formula; system; theory; remark; result
β-Si3N4(0001) with 6.0 OH and 6.0 NH per nm², carrying the product of O-H* + MoOF4 → O-MoOF3* + HF; reaction MoOF3* + H2 → MoHOF2* + HF, slab cell with a surface area of 1.50 nm²; r2SCAN+rVV10; "the precursor's own reaction is doubtful; the slab has a lower form"; "H–F separation at the saddle point for the bond that forms 1.19 Å; Mo–H separation at the saddle point for the bond that forms 1.91 Å; interatomic H–H distance at the TS for a bond that breaks 0.99 Å; d_TS(Mo–F) of the bond cleaved in the reaction 2.36 Å; lower bound on the magnitude of the imaginary vibrational frequency at the transition state 684 1/cm; zero-point energy correction to the transition-state energy relative to the separated reactants 0.12 eV"
H_i in the interfacial region of GeO2 on Ge(001); depth of 3.7 Å in amorphous GeO2 from interface 1, 1 O neighbor(s) in charge state +1, 1 O neighbor(s) in charge state -1; TASK; "one site in one model; the H stays a proton, with its electrons on the stack's own atoms; the same calculation in HSE06 missed its lab check"; effective correlation energy U_eff at charge state 0 0.31 eV